DFT results

Crystal; Symmetry; Method; Result
CaNiCrO(PO4)2; Pnma; Boltzmann equation in r2SCAN+U; "κ_C/(κ_P + κ_C) at T = 300 K (r2SCAN+U phonon BTE) 26.76 %; mean fractional phonon linewidth ⟨Γ/ω⟩ at T = 300 K from r²SCAN+U 3.1 %"
Cu6CoO8Cl; Fm-3m; Boltzmann equation in r2SCAN+U; "κ_C/(κ_P + κ_C) at T = 300 K (r2SCAN+U phonon BTE) 4.61 %; mean fractional phonon linewidth ⟨Γ/ω⟩ at T = 300 K from r²SCAN+U 2.6 %"
CaMnB2O5; P21/c; Boltzmann equation in r2SCAN+U; "κ_C/(κ_P + κ_C) at T = 300 K (r2SCAN+U phonon BTE) 30.00 %; mean fractional phonon linewidth ⟨Γ/ω⟩ at T = 300 K from r²SCAN+U 2.7 %"
α-quartz-type beryllium fluoride; -; Boltzmann equation in r2SCAN+U; "κ_C/(κ_P + κ_C) at T = 300 K (r2SCAN+U phonon BTE) 16.00 %; κ_L,max/κ_L,min at 300 K from the r²SCAN+U phonon BTE 1.51; smallest principal value of the lattice thermal conductivity tensor at 300 K from the Boltzmann transport equation with r²SCAN+U 2.36 W/m-K; average phonon linewidth-to-frequency ratio at 300 K from the Boltzmann transport equation with r2SCAN+U 4.00 %; r2SCAN+U direction-averaged lattice thermal conductivity κ_L at 300 K 2.77 W/m-K"
delafossite cuprous chromite; -; Boltzmann equation in r2SCAN+U; "κ_C/(κ_P + κ_C) at T = 300 K (r2SCAN+U phonon BTE) 0.22 %; average phonon linewidth-to-frequency ratio at 300 K from the Boltzmann transport equation with r2SCAN+U 0.89 %"
MgMo2O4; Fd-3m; Boltzmann equation in r2SCAN+U; "κ_C/(κ_P + κ_C) at T = 300 K (r2SCAN+U phonon BTE) 1.59 %; mean fractional phonon linewidth ⟨Γ/ω⟩ at T = 300 K from r²SCAN+U 0.5 %"
infinite-layer CaCuO2; -; Boltzmann equation in r2SCAN+U; "κ_C/(κ_P + κ_C) at T = 300 K (r2SCAN+U phonon BTE) 4.09 %; average phonon linewidth-to-frequency ratio at 300 K from the Boltzmann transport equation with r2SCAN+U 3.11 %"
Zn2Cr5(PO4)6; P-1; Boltzmann equation in r2SCAN+U; "κ_C/(κ_P + κ_C) at T = 300 K (r2SCAN+U phonon BTE) 11.00 %; average phonon linewidth-to-frequency ratio at 300 K from the Boltzmann transport equation with r2SCAN+U 1.60 %"
ZrVCl6; P-31c; Boltzmann equation in r2SCAN+U+rVV10; "κ_C/(κ_P + κ_C) at T = 300 K (r2SCAN+U phonon BTE) 6.97 %; mean phonon linewidth normalized by frequency (Γ/ω) at T = 300 K in r2SCAN+U with dispersion corrections 1.8 %"
NiTeO4; P2_1/c; Boltzmann equation in r2SCAN+U; "κ_C/(κ_P + κ_C) at T = 300 K (r2SCAN+U phonon BTE) 1.13 %; average phonon linewidth-to-frequency ratio at 300 K from the Boltzmann transport equation with r2SCAN+U 0.91 %"
CuFeO3; R-3; Boltzmann equation in r2SCAN+U; "κ_C/(κ_P + κ_C) at T = 300 K (r2SCAN+U phonon BTE) 2.00 %; average phonon linewidth-to-frequency ratio at 300 K from the Boltzmann transport equation with r2SCAN+U 1.40 %"
CaAg2O4; I41/a; Boltzmann equation in r2SCAN+U; "κ_C/(κ_P + κ_C) at T = 300 K (r2SCAN+U phonon BTE) 2.66 %; κ_L,max/κ_L,min at 300 K from the r²SCAN+U phonon BTE 1.12; smallest principal value of the lattice thermal conductivity tensor at 300 K from the Boltzmann transport equation with r²SCAN+U 10.93 W/m-K; mean fractional phonon linewidth ⟨Γ/ω⟩ at T = 300 K from r²SCAN+U 1.1 %; r2SCAN+U direction-averaged lattice thermal conductivity κ_L at 300 K 11.37 W/m-K"
InMoO3; P-1; Boltzmann equation in r2SCAN+U; "κ_C/(κ_P + κ_C) at T = 300 K (r2SCAN+U phonon BTE) 8.31 %; mean fractional phonon linewidth ⟨Γ/ω⟩ at T = 300 K from r²SCAN+U 2.0 %"
MnBO3; C2/c; Boltzmann equation in r2SCAN+U; "κ_C/(κ_P + κ_C) at T = 300 K (r2SCAN+U phonon BTE) 2.00 %; mean fractional phonon linewidth ⟨Γ/ω⟩ at T = 300 K from r²SCAN+U 1.0 %"
FeB2O4; P-1; Boltzmann equation in r2SCAN+U; "κ_C/(κ_P + κ_C) at T = 300 K (r2SCAN+U phonon BTE) 3.00 %; mean fractional phonon linewidth ⟨Γ/ω⟩ at T = 300 K from r²SCAN+U 1.1 %"
SrV2(PO4)2F2; P1; Boltzmann equation in r2SCAN+U; "κ_C/(κ_P + κ_C) at T = 300 K (r2SCAN+U phonon BTE) 11.18 %; average phonon linewidth-to-frequency ratio at 300 K from the Boltzmann transport equation with r2SCAN+U 2.03 %"
Ca2VO3; P-3m1; Boltzmann equation in r2SCAN+U; "κ_C/(κ_P + κ_C) at T = 300 K (r2SCAN+U phonon BTE) 0.95 %; average phonon linewidth-to-frequency ratio at 300 K from the Boltzmann transport equation with r2SCAN+U 0.84 %"
Sr2CuAs2O8; C2/m; Boltzmann equation in r2SCAN+U; "κ_C/(κ_P + κ_C) at T = 300 K (r2SCAN+U phonon BTE) 6.00 %; average phonon linewidth-to-frequency ratio at 300 K from the Boltzmann transport equation with r2SCAN+U 2.40 %"
Mg2NiTa2O8; C2/c; Boltzmann equation in r2SCAN+U; "κ_C/(κ_P + κ_C) at T = 300 K (r2SCAN+U phonon BTE) 10.00 %; average phonon linewidth-to-frequency ratio at 300 K from the Boltzmann transport equation with r2SCAN+U 1.60 %"
Pr2MnZrO6; P2_1/c; Boltzmann equation in r2SCAN+U; "κ_C/(κ_P + κ_C) at T = 300 K (r2SCAN+U phonon BTE) 15.00 %; mean fractional phonon linewidth ⟨Γ/ω⟩ at T = 300 K from r²SCAN+U 3.5 %"
Y3MoO6; R-3; Boltzmann equation in r2SCAN+U; "κ_C/(κ_P + κ_C) at T = 300 K (r2SCAN+U phonon BTE) 2.98 %; mean fractional phonon linewidth ⟨Γ/ω⟩ at T = 300 K from r²SCAN+U 1.1 %"
rock-salt MnO; Fm-3m; Boltzmann equation in r2SCAN+U; "κ_C/(κ_P + κ_C) at T = 300 K (r2SCAN+U phonon BTE) 2.17 %; average phonon linewidth-to-frequency ratio at 300 K from the Boltzmann transport equation with r2SCAN+U 4.23 %"
Mg2CoNb2O8; C2/c; Boltzmann equation in r2SCAN+U; "κ_C/(κ_P + κ_C) at T = 300 K (r2SCAN+U phonon BTE) 12.00 %; average phonon linewidth-to-frequency ratio at 300 K from the Boltzmann transport equation with r2SCAN+U 1.80 %"
ordered inverse spinel manganese orthotitanate; -; Boltzmann equation in r2SCAN+U; "κ_C/(κ_P + κ_C) at T = 300 K (r2SCAN+U phonon BTE) 9.68 %; average phonon linewidth-to-frequency ratio at 300 K from the Boltzmann transport equation with r2SCAN+U 3.10 %"